Calculations on a Ga atom (neighbours O at 1.84, 1.87 and 1.87 Å; H at 1.54 Å; nearest metal Ga at 3.13 Å; 1.54 Å from the defect) at an O vacancy holding two H (charge 0; as two H on metals; the missing O was bonded to 1 In and 2 Ga; nearest metals Ga at 2.0 Å, In at 2.0 Å, Ga at 2.4 Å, Ga at 3.0 Å and Ga at 3.2 Å) in amorphous indium-gallium oxide (1:5 In:Ga) with r2SCAN ΔSCF (remark: not checked against measurements; a learned potential made the glass) yield a ΔBE(Ga 2p) relative to the Ga mean in the defect-free film of 0.12 eV. With rev-vdW-DF2, we obtain for an ordered monolayer of the phosphonic acid C11H26NO3P (R-PO(OH)2 → RPO3H* + ½ H2, R = 11-aminoundecyl) on clean (110) facet of RuAl (3.19 × 10¹⁴ molecules/cm², 2 per cell) (remark: r2SCAN+rVV10's magnetism here may be an artefact) a number of gauche torsions along the tails, Ng of 0 per cell, an average number of molecule–surface bonds of 2 per molecule, a mean O_ads–Al_surf bond length of 1.89 Å and a mean O_ads–Ru_surf bond length of 2.23 Å. Calculations on substitutional La on the Zr site next to substitutional Si on the Zr site (LaZr–SiZr) in baddeleyite (ZrO2) (0 charge state, S = 1/2, symmetry close to C1) with DD-PBE0 on HSE06 geometries (remark: a lower, rearranged state exists) yield a total lanthanum spin population of 0.01 electrons, a total oxygen spin population of 1.02 electrons, a total silicon spin population of 0.00 electrons and a total zirconium spin population of -0.02 electrons. Calculations on the reaction chd* → cyclo[CH2CHCHCHCHCH]* + H* on Mo(110) precovered with 10.7 F per nm² (1.12 nm² cell, chd: 1,3-cyclohexadiene) with RPBE//rev-vdW-DF2 (remark: the layer rearranges into a higher form than its reference, and a lower one may exist; the layer has a lower arrangement that the search missed) yield an intrinsic activation energy of the surface step, from the adsorbed reactant of 0.31 eV. With RPBE ΔSCF on r2SCAN+rVV10 geometries, we obtain for a Hf atom (in a molecule with no bond to the surface; bonded to 3 N and 5 C) of intact adsorbed HfCp(NMe2)3 on H_fcc/Ru(0001) at θ_H = 1 (areal coverage of 0.99 per square nanometer) (remark: not checked against measurements; at best metastable, as a reacted form is lower; a charge-transfer final state, so the main line may lie higher; less sure for a transition metal in a compound) a core-level Hf 4f7/2 binding-energy shift (relative to Hf bonded to 3 N and 5 C in gaseous HfCp(NMe2)3, after adding the adsorbate-free surface's work function) of -0.33 eV. With DFT-HSE06, we obtain for substitutional Ni on the Al site (NiAl) in AlGaSb2 (P-4m2) (ordered phase of the alloy) (remark: spin-orbit coupling matters here, and is left out; may be too deep; less sure for a partly filled d or f shell; this method missed its lab check) an acceptor ionization energy (0/1-) of 0.19 eV and a (0/1-) thermodynamic transition level below the conduction band edge of 0.90 eV. Calculations on rutile TiO2 with 3 V for Ti and 1 Li for Ti in 16 formula units (lowest arrangement found, stress-free, space group Cm, the ideal rutile cell's axes a ≤ b) with DFT (LDA) (remark: not checked against measurements; functionals disagree on whether it's polar; undoped rutile TiO2 comes out much too soft; includes local shifts around the defects) yield a site-averaged Ti polar displacement δa of 0.002 Å, an average Ti polar off-centering along b of 0.002 Å and an average c-axis polar displacement of titanium atoms of 0.033 Å. Calculations on the etch reaction 1/2 Al2O3(s) + 3 HCl(g) + en(g) → AlCl3(en)(g) + 1.5 H2O(g) (en = ethylenediamine) of bulk Al2O3 (R-3c) with RPBE//r2SCAN+rVV10 (remark: only r2SCAN+rVV10 has a lab check's verdict) yield an overall energy of reaction per atom etched of -0.93 eV. With RPBE//r2SCAN+rVV10, we obtain for the reaction CoCl2* + PMe3(g) → CoCl2(PMe3)* at a top Co atom (originally bonded to 5 O) on CoO (100) surface, no adsorbates (lateral cell area of 1.42 nm²) (remark: not checked against measurements; includes a rearrangement of the surface) a ΔE_rxn for the ligand-uptake step of -0.45 eV. With r2SCAN+rVV10, we obtain for one Ca atom on suspended single-layer 1T-PtSe2 with a closest-spaced pair of V_Se, one per face (adsorption site, 46-atom periodic sheet) a top filled electronic level, measured from the vacuum level on the side where the atom sits of -4.98 eV and a LUMO energy relative to the vacuum level on the atom's side of -4.37 eV. Calculations on an O atom (neighbours Ga at 1.84 Å (which has 4 O), Ga at 1.87 Å (5 O), Zn at 2.08 Å (4 O), Zn at 2.17 Å (5 O); 2.47 Å from the defect) at an O vacancy (charge +2; the missing O was bonded to 3 Ga; nearest metals Ga at 2.4 Å, Ga at 2.5 Å, Ga at 2.6 Å, Ga at 2.8 Å and Zn at 3.0 Å) in amorphous Ga-Zn oxide (Ga:Zn = 2:1) (1 eV broadening, energy scale calibrated to ZnO's measured peak) with r2SCAN with a full core hole (remark: such values missed their lab check; a learned potential made the glass; includes a lasting rearrangement of the glass) yield an O K-edge absorption threshold (taken at a cross-section of 0.25 Mb) of 533.07 eV, an intensity-weighted mean energy of the O K-edge absorption (528–548 eV) of 538.88 eV, an O K-edge NEXAFS peak position (1st of 2) of 535.1 eV and a position of the 2nd of 2 oxygen K-edge absorption peaks of 537.3 eV. With ωB97X-D3(BJ), we obtain for the first-order saddle point on the gas-phase protolysis pathway from PtF6 + H2O2 to Pt(OOH)F5 + HF (along the triplet reaction path) an unsigned imaginary frequency νi of 144 cm-1, a Hirshfeld partial charge summed over the first reactant's atoms of -0.29 e and a summed atomic spin populations Σρ_spin of the reactant 1 fragment of 1.00. With DD-PBE0 on HSE06 geometries, we obtain for C on P's site next to Cd on In's site in zinc-blende InP (F-43m) (charge -1, spin 1/2, about C3v symmetry, nucleus: In with 4 P at 2.55 to 2.56 Å, 4.68 Å from the atom with the most spin, mean of 3 alike) (remark: the isotropic part lacks core polarization) an A_iso(¹¹⁵In) of -15.5 MHz and an axial hyperfine parameter b for indium-115 (with A∥ = a + 2b) of -0.39 MHz. With DFT-HSE06, we obtain for P on Si's site in Si2N2O (Cmc21) (net spin 0 μB at charge -1 and 1 μB at charge -2) (remark: it has rearranged away from the named sites; one charge is never the lowest (negative U); from an extrapolated curve; such barriers missed their lab check, and real ones can be far lower) a Marcus barrier height for electron trapping at the defect with charge -1 of 0.43 eV. With HISS, we obtain for a Si dangling bond (backed by three Si, a centre of the Pb family) near the interface of SiO2 on Si0.75Ge0.25(110) strained to the silicon lattice (0.7 Å into the Si0.75Ge0.25 from interface 2, total charge 0, reaction: Si-H + HF → Si-F + H2) (remark: one path at one site in one model; an end point may not be fully relaxed; the products have a lower arrangement; not checked against measurements) an activation energy for the reverse reaction, Ea,r of 1.37 eV. Calculations on Hf migration by the vacancy mechanism in Ti2N (P42/mnm) (on Ti's site, paired with a vacancy of Ti) with optB86b-vdW on r2SCAN geometries (remark: not checked against measurements) yield a binding energy of the solute–vacancy pair (positive values mean binding) of 0.17 eV. With r2SCAN+rVV10, we obtain for the etch step (*Ge)3GeBr + H(g) → (*Ge)2GeHBr + *Ge• (H• breaking the Ge-Ge back bond) on Ge(111), with one Br on each top Ge atom (1.25 nm² cell) (remark: the saddle may be that of another motion) a Ge-H distance at the transition state (a bond that the reaction forms) of 3.50 Å, a TS bond distance of the Ge–Ge bond cleaved in the reaction of 2.43 Å and a TS imaginary frequency (lower bound) of 384 cm-1. With DFT-HSE06, we obtain for a single H trapped at an O vacancy in amorphous In–Al–O with an In:Al cation ratio of 2:1 (remark: a learned potential made the glass; not checked against measurements) a σ over sites of the lowest single-hop barrier for metal-bonded H to hydroxyl, charge +1 of 0.18 eV. Calculations on an F atom (in F5W; bonded to W; F-W 1.85 Å; one of 4 alike) of the adsorbed product of the step O-H* + WF6 → O-WF5* + HF on GaAs(110) slab with each top Ga terminated by a single OH and each top As by a single H (areal coverage of 0.74 per square nanometer) with r2SCAN ΔSCF on r2SCAN+rVV10 geometries (remark: its lab check passed, but had no case like this; the surface is metastable, as it has a lower form; the product may have lower forms; less sure, as electrons probably drifted into a level that the hole pulls down) yield a BE(F 1s) relative to E_vac of the surface prior to adsorption (single-line experimental calibration) of 690.42 eV. With DD-r2SCAN, we obtain for a W interstitial defect (W_i) in monoclinic HfO2 (N↑ − N↓ equivalent to 1 μB at q = +5 and 0 μB at q = +4) (remark: the spin is unsure; an unsure charge correction; such values missed their lab check) an emission FWHM at 0 K for electron capture in charge state +5 of 0.50 eV. With optB88-vdW//rev-vdW-DF2, we obtain for CHCHCHCHCHCH adsorbed on the Ir (100) facet (remark: the same calculation in rev-vdW-DF2 missed its lab check) a formation energy with CH4(g) and H2(g) as reference states of 3.69 eV. Calculations on [Sc(C10H12N2O8)(H2O)]⁻(aq) (pentagonal bipyramidal, singlet, ligand bound by 2 amine N and 4 carboxyl O; ligand, in any protonation state: ethylenediaminetetraacetate) with ωB97M-V/SMD//B3LYP-D4 with 12 explicit outer waters (remark: a structure keeps a stray imaginary mode) yield a net IAO charge on the outer-sphere waters of -0.21 e. Calculations on vapor-phase HI addition to OsO4 producing OsO3(OH)I with PW6B95-D3(BJ)//ωB97X-D3(BJ) (remark: not checked against measurements) yield a ΔH_rxn at 298 K of 39.4 kJ/mol. Calculations on the band of the Ge-Si stretch of SiH bonded to two Cl and Ge (one mode per cell) at the reacting site after the step SiHCl3(g) → SiHCl2* + Cl* (at two bonded surface atoms (bare Ge and bare Ge)) on H-terminated Si(110) (apart from the reaction site) (lateral cell size 1.3 nm²) with rev-vdW-DF2 (remark: the product may have lower forms) yield an ω_harm of 316 cm-1. Calculations on the ligand transfer F* + B(NMe2)3 → NMe2* + BF(NMe2)2, which hands NMe2 to a top Li atom (originally bonded to 5 F) on LiF (100) surface (lateral cell area of 1.18 nm²) with rev-vdW-DF2//r2SCAN+rVV10 (remark: not checked against measurements) yield an initial-state adsorption energy E_ads (negative values indicate binding) of -0.43 eV and an energy of the separated products relative to the separated reactants, in the most stable surface configuration found of 2.28 eV. Calculations on randomly distributed Ar_Cu substitutional defects in Cu (Fm-3m) (defect-to-lattice-site ratio 5.8:100) with DFT-PBEsol (remark: the lattice partly rebuilt itself on relaxing; a cell changed shape, which a film might not allow) yield a typical spacing from one argon atom to the closest other argon atom of 2.85 Å, a typical shortest Ar–Cu distance for each Ar atom of 2.53 Å and a typical spacing from one copper atom to the closest other copper atom of 2.44 Å. With ωB97M-V//ωB97X-D3(BJ), we obtain for the gas-phase reaction SiH2I2 + CH3CH2OH → SiHI2OCH2CH3 + H2 a quantum tunnelling correction factor at 100 °C from the Eckart model for the highest transition state of 4.6, a quantum tunnelling correction factor at 200 °C from the Eckart model for the highest transition state of 2.3, a quantum tunnelling correction factor at 300 °C from the Eckart model for the highest transition state of 1.7 and a quantum tunnelling correction factor at 400 °C from the Eckart model for the highest transition state of 1.5. With rev-vdW-DF2, we obtain for Si3H8 adsorbed on Si-terminated MnP-type RhSi(011) (axes b < a < c) precovered with 4.4 CH2CHCH2 per nm² (simulation cell of 1.58 nm² in the surface plane) (remark: this method missed its lab check on clean surfaces; an adsorbed state may be short-lived; it may split as it lands; it binds differently on the clean surface) a weakening of adsorption relative to the clean surface (positive if weaker) of 0.67 eV. With DFT-HSE06, we obtain for substitutional Mg on the Ga site next to substitutional Zn on the Ga site (MgGa–ZnGa) in wurtzite GaN (charge -1, spin 1/2, about C1 symmetry, nucleus: Ga with 4 N at 1.94 to 1.96 Å, 4.86 Å from the atom with the most spin) (remark: the isotropic part lacks core polarization) a ⁶⁹Ga principal hyperfine coupling constant (smallest in magnitude) of -9.40 MHz, an intermediate-magnitude principal value of the ⁶⁹Ga hyperfine tensor of -20.3 MHz and a ⁶⁹Ga A-tensor eigenvalue of largest magnitude of -21.3 MHz. With r2SCAN on HSE06 geometries, we obtain for Y on Al's site next to Zr on Al's site in wurtzite AlN (P63mc) (charge 0, spin 1/2, about Cs symmetry, nucleus: Al with 4 N at 1.82 to 1.91 Å, 3.29 Å from the atom with the most spin, mean of 2 alike) a ²⁷Al CQ of 3.36 MHz and a ∫(ρ↑ − ρ↓) dV over the atom's Voronoi cell of 0.008 electrons. With DFT-r2SCAN, we obtain for P diffusion along the coincident-site Ru(0001)/TiN(111) heterointerface (Ti-terminated TiN) (16:13 supercell match, relative rotation 13.9°, with the strain (0.3% and 0.3%) applied to TiN) (remark: this method missed its lab check; an idealized interface) an energy of substitutional P relative to the lowest-energy P configuration there of 0.00 eV, a relative energy of the substitutional P–vacancy pair on Ru sites, referenced to the most stable P state there of 1.36 eV and a ΔE of the P interstitial or interstitialcy vs. the most stable P configuration there of 2.24 eV. With DFT-PBEsol, we obtain for interstitial Pd diffusion in B4 ZnO (path: the lowest for long-range travel within one plane, charge +1) (remark: a rival form or path lies close; the supercell may bias an open shell's anisotropy; not checked against measurements) a minimum eigenvalue of ΔPij = Pij(saddle) − ⟨Pij(ground state)⟩, averaged over orientations, P being the elastic dipole tensor (positive for expansion) of -2.4 eV, a middle principal value of the elastic dipole difference between the transition state and the orientational average of the ground state, positive for expansion of -2.3 eV and a largest principal value of the saddle-point elastic dipole tensor relative to the orientationally averaged ground-state dipole tensor (positive for lattice expansion) of 5.1 eV.